First-principles data

LaYO2I2 [Imma, no. 74] was studied in vdW-DF-cx, where its mixing enthalpy with respect to P4/nmm LaOI and P4/nmm YOI equals 14.95 meV per atom.